DFT results

We ran DFT-r2SCAN on a (1 0 0)-oriented MgGaAs surface (C2) (11.1 Å film) and found that its ⟨d<sub>NN</sub>⟩ is 2.526 Å, its film thickness t from the outermost nuclear positions is 10.10 Å and its smallest interatomic separation is 2.421 Å.